r2SCAN run on WPt4Cu (C2/m) finished: electrons per atom (filled shells, W 5d) = 4.8, band centre from the Fermi level (filled shells, W 5d) = -3.84 eV, electrons per atom (filled shells, Pt 5d) = 8.9, band centre from the Fermi level (filled shells, Pt 5d) = -3.77 eV, electrons per atom (filled shells, Cu 3d) = 9.7, band centre from the Fermi level (filled shells, Cu 3d) = -2.81 eV
r2SCAN+rVV10 run on V2Te3Se (Pm) finished: electrons per atom (filled shells, V 3d) = 3.9, band centre from the Fermi level (filled shells, V 3d) = -1.90 eV, electrons per atom (filled shells, Te 5s) = 1.9, band centre from the Fermi level (filled shells, Te 5s) = -11.16 eV, electrons per atom (filled shells, Te 5p) = 4.3, band centre from the Fermi level (filled shells, Te 5p) = -2.80 eV